DFT results

an isolated pair of neutral Li and Ta atoms, lowest electronic state found, classical scattering by the repulsive part of the potential, by centre-of-mass energy by scalar-relativistic MP2 (remark: not checked against measurements) -> momentum-transfer cross section (at 100 eV) 2.09 Å², momentum-transfer cross section (at 300 eV) 1.12 Å², momentum-transfer cross section (at 1000 eV) 0.510 Å², momentum-transfer cross section (at 3000 eV) 0.216 Å²
splitting of Ge(OH)3-OGe(OH)3 (GeO2 model cluster) at the Ge–O bond by H2O2 (its O–O bond remaining unbroken) under aqueous conditions, 3 further explicit waters, etchant at 1 mol/L, associative path by B3LYP-D4/C-PCM (remark: this method missed its lab check) -> Gibbs energy rise at 25 °C (between the two points that set ωB97M-V's barrier) 34.5 kJ/mol
ordinary bond between two Si atoms near the boundary between SiO2 and Si0.75Ge0.25(001) epitaxially strained to Si, 1.6 Å into the Si0.75Ge0.25 from interface 1, total charge 0, reaction: Si-Si + H2 → Si-H + H-Si by RPBE + transition-state theory with a kT/h prefactor (remark: one path at one site in one model; not checked against measurements) -> log10 of the zero-point-corrected reverse rate per second (at 125 °C) -2.9, log10 of the zero-point-corrected reverse rate per second (at 400 °C) 3.8
bare Ru(0001), N atom (in C2H6N; bonded to 2 C, and to 2 Ru of the surface) of the adsorbed product of the step SiMe3(NMe2) → SiMe3* + NMe2*, coverage 0.99 per nm² by r2SCAN ΔSCF on r2SCAN+rVV10 geometries (remark: not checked against measurements; the product may have lower forms) -> core-level N 1s binding-energy shift (relative to N bonded to 2 C and Si in gaseous SiMe3(NMe2), after adding the adsorbate-free surface's work function) -0.30 eV, initial-state part of the N 1s shift (relative to N bonded to 2 C and Si in gaseous SiMe3(NMe2), after adding the adsorbate-free surface's work function) 2.98 eV, final-state (screening) part of the N 1s shift (relative to N bonded to 2 C and Si in gaseous SiMe3(NMe2), after adding the adsorbate-free surface's work function) -3.28 eV
amorphous SiO2 with 4.1 OH per nm², reaction O-H* + Si2Cl6 → O-Si(SiCl3)Cl2* + HCl (first ligand exchange; SiCl3 = trichlorosilyl), 1.45 nm² cell by HSE06-D3(BJ)//r2SCAN+rVV10 (remark: r2SCAN+rVV10 missed its lab check on barriers; one patch of a glass that a learned potential made) -> activation barrier (from the adsorbed state) 0.94 eV, transition-state energy (relative to the separated reactants) -0.03 eV, reverse barrier (from the adsorbed products) 1.05 eV, overall barrier (largest rise from any state to a later one, desorption included) 0.94 eV
gas-phase reaction Ga(OtBu)3 + NH3 → Ga(NH2)(OtBu)2 + tBuOH by transition-state theory on PBE0-D3(BJ) (remark: not checked against measurements; the saddle lies below the separated products; the reactants first form a complex; the barrier from the reactants' complex may be much higher) -> log10 of the rate per molecule in s⁻¹ under 100 Pa of the co-reactant (200 °C) 5.4, log10 of the rate per molecule in s⁻¹ under 100 Pa of the co-reactant (300 °C) 4.9, log10 of the rate per molecule in s⁻¹ under 100 Pa of the co-reactant (400 °C) 4.6
cubic cadmium(II) telluride (F-43m), Cd-site Hg at the (111) ISF, charge 0 by r²SCAN -> Bader charge of Hg (on the site nearest the fault plane) 0.21 e, distance from Hg to its nearest atom (on the site nearest the fault plane) 2.849 Å, Bader charge of Hg (far from the fault) 0.20 e, distance from Hg to its nearest atom (far from the fault) 2.848 Å, relaxation volume (far from the fault) 0.5 Å³
OH-terminated a-MoO3 (4.1 OH/nm²) as a model for molybdenum native oxide, reaction O-H* + RuO4 → O-RuO3(OH)*, 1.46 nm² cell by optB88-vdW//r2SCAN+rVV10 (remark: r2SCAN+rVV10 missed its lab check on barriers; from a constrained structure, not a true saddle; one patch of a glass that a learned potential made) -> activation barrier (from the adsorbed state) 0.85 eV, transition-state energy (relative to the separated reactants) 0.30 eV
reaction chain-C6* → 2 CCC* on Co/Si-terminated CoSi(100), chain-C6: a chain of bare carbon atoms by rev-vdW-DF2 (remark: the barrier may be far too high, as the path may not begin at the reactant's lowest pose) -> C-C distance in the transition state (breaking bond) 2.12 Å, magnitude of the transition state's imaginary frequency (rigid slab) 459 cm-1, net Bader charge on the adsorbate in the transition state -2.96 e, zero-point correction to the forward barrier -0.08 eV
pair of neutral F and Rb atoms in vacuum, lowest electronic state found, head-on collision, by centre-of-mass energy by scalar-relativistic MP2 (remark: not checked against measurements) -> distance of closest approach (at 1 eV) 1.547 Å, distance of closest approach (at 3 eV) 1.482 Å, distance of closest approach (at 10 eV) 1.324 Å, distance of closest approach (at 30 eV) 1.104 Å, distance of closest approach (at 100 eV) 0.864 Å, distance of closest approach (at 300 eV) 0.658 Å
hexagonal titanium carbosilicide (P63/mmc), Co_Si defect by RPBE on r2SCAN geometries -> magnetic moment of Co 0.0 μB
bare Cu(111), inhibitor layer of 1,2,4-triazole (bound by triazole → C2H2N3* + ½ H2), 1.48 nm² cell, 0.7 molecules per nm² by r2SCAN+rVV10 -> mean length of the N-Cu bonds to the surface 1.95 Å, mean Bader charge of a molecule's largest adsorbed fragment -0.57 e, change in the cell's dipole moment from the uninhibited surface (positive if its positive end points outward) -0.11 e Å
Si dangling bond with mixed back-bonding (two C, one N) near nitrided-SiO2-covered 4H-SiC(11-20), 0.6 Å into the 4H-SiC from interface 1, total charge 0, reaction: Si-H + NH3 → Si-NH2 + H2 by HSE06 + transition-state theory with a kT/h prefactor (remark: one path at one site in one model; a lower spin state wasn't relaxed; not checked against measurements) -> log10 of the zero-point-corrected forward rate per second (at 125 °C) -32.8, log10 of the zero-point-corrected forward rate per second (at 400 °C) -13.9, log10 of the zero-point-corrected reverse rate per second (at 125 °C) -43.1, log10 of the zero-point-corrected reverse rate per second (at 400 °C) -20.0
breaking of the germanium–germanium bond in Ge(GeH3)(OH)2-GeH3 (a molecular model of germanium) by the HF2⁻ anion with the NH4⁺ cation in water, 3 further explicit waters, etchant at 1 mol/L, its parts already together, direct path with no adduct by PBE0-D3(BJ)/SMD//B3LYP-D4 (remark: this method missed its lab check; ωB97M-V's barriers for Ge and SiGe are far above those from measured etch rates) -> Gibbs energy barrier at 25 °C (largest rise from the reactants or any minimum reached first) 124.8 kJ/mol, log10 of the Eyring rate per bond in s⁻¹ (25 °C, 1 mol/L of preassociated etchant) -9.1
the reaction Ir(CH2CHCH2)3(g) → Ir(s) + 3/2 CH3CHCH2(g) + 3/2 CH2CCH2(g) by CCSD(T) with measured sublimation enthalpies -> reaction enthalpy at 298 K 0.89 eV
amorphous InGaZnO4 surface at a coverage of 6.9 OH per nm², C atom (bonded to H, O and 2 C) of intact adsorbed iPrOH, coverage 0.86 per nm² by r2SCAN+rVV10 (remark: one small patch, and a learned potential made the glass; the surface is metastable, as it has a lower form) -> bond length C-H 1.10 Å, bond length C-O 1.45 Å, shortest bond length C-C 1.51 Å, longest bond length C-C 1.52 Å, height above the adsorbate-free surface's top heavy atom 0.5 Å
amorphous oxide with a metal composition of In:Ga:Zn = 1:2:1, O atom (neighbours Ga at 1.89 Å (which has 4 O), Ga at 1.93 Å (5 O), Zn at 2.15 Å (4 O), Zn at 2.22 Å (4 O); 2.39 Å from the defect) at interstitial H (charge -1; as H on metal; nearest metals Ga at 1.6 Å, Zn at 2.1 Å, Ga at 2.7 Å, Ga at 3.1 Å and Ga at 3.2 Å) by r2SCAN ΔSCF (remark: not checked against measurements; a learned potential made the glass; usually not the lowest form at this charge; includes a lasting rearrangement of the glass; without the cell's charged background, about 0.2 eV higher per unit of positive charge) -> core-level O 1s binding-energy shift (relative to its element's mean in the defect-free film) 0.31 eV
fluorosilicate glass (SiOF) with 7 atomic percent fluorine (model composition Si36F8O68), reaction Si-F + H2 → Si-H + HF of one molecule with one Si-F bond, at one 1.59 Å bond picked for a low transition state, with the attacked Si bonded to F at 1.59, O at 1.61, O at 1.61 and O at 1.61 Å, and the leaving F to 1 Si by PBE0-D3(BJ) on r2SCAN+rVV10 geometries (remark: not checked against measurements; the glass is a bond-switching model) -> energy of the molecule beside the bond before it reacts (relative to the free gas and the empty glass) -0.13 eV
wz-AlN:Ca,Zr with 16.7% Ca and 16.7% Zr as percentages of all cation sites, stress-free, one quasi-random Al32Ca8Zr8N48 cell by HSE06 -> longitudinal sound speed along c at open circuit 8.04 km/s
amorphous oxide with a metal composition of In:Ga:Zn = 1:1:4, In atom (with a share of the trapped electrons; neighbours O at 2.08, 2.12, 2.17 and 2.17 Å; nearest metal Ga at 2.77 Å; 2.55 Å from the defect) at an O vacancy holding one H (charge -1; as H on metal; the missing O was bonded to 1 In and 2 Zn; nearest metals Zn at 1.9 Å, Zn at 1.9 Å, In at 2.5 Å, Zn at 3.0 Å and Ga at 3.1 Å) by r²SCAN (remark: a learned potential made the glass; metals trap two of the electrons, and in HSE06 such forms are almost never as stable as charge +1; includes a lasting rearrangement of the glass) -> gain of s electrons in the atom's sphere (relative to the same atom without the defect) 0.08
pristine (-111) facet of m-HfO2, N atom (in C6H18HfN3; bonded to 2 C and Hf) of the adsorbed product of the step Hf(NMe2)4 → Hf(NMe2)3* + NMe2*, coverage 0.76 per nm² by HSE06 ΔSCF on r2SCAN+rVV10 geometries (remark: not checked against measurements; the product may have lower forms) -> core-level N 1s binding-energy shift (relative to N bonded to 2 C and Hf in gaseous Hf(NMe2)4) -0.01 eV
H-terminated Si(100)-(2×1) (one H per dimer atom), etch step (*O)2(*SiH)SiF + HF(g) + H2O(g) → (*O)(*SiH)SiF2 + *OH + H2O(g) (HF breaking the Si-O back bond, with H2O as the proton's relay; O inserted in two of its back bonds), 1.18 nm² cell by transition-state theory on HSE06-D3(BJ)//r2SCAN+rVV10 with a CCSD(T) cluster correction (remark: r2SCAN+rVV10 missed its lab check on barriers) -> log10 of the rate constant of crossing the barrier in s⁻¹ (from the adsorbed state, 25 °C) -3.0, log10 of the rate constant of crossing the barrier in s⁻¹ (from the adsorbed state, 250 °C) 3.1, log10 of the rate constant of crossing the barrier in s⁻¹ (from the adsorbed state, 600 °C) 6.4
clean (110)-oriented RuAl surface, F atom (bonded to Al and Ru of the surface) of reacted CF (split into C (on Al and Ru) and F (on Al and Ru)), coverage 1.00 per nm² by r2SCAN ΔSCF on r2SCAN+rVV10 geometries (remark: not checked against measurements; other products may be lower) -> core-level F 1s binding-energy shift (relative to F bonded to H in gaseous HF, after adding the adsorbate-free surface's work function) -5.36 eV, initial-state part of the F 1s shift (relative to F bonded to H in gaseous HF, after adding the adsorbate-free surface's work function) -0.02 eV, final-state (screening) part of the F 1s shift (relative to F bonded to H in gaseous HF, after adding the adsorbate-free surface's work function) -5.34 eV
GeCl4 adsorbed on bare W(110), coverage 0.88 per nm², reacted: split into GeCl (on W) and 3 × Cl (on W), 3 Ge-Cl bonds opened by vdW-DF2 -> shortest bond from adsorbate Ge to surface W 2.54 Å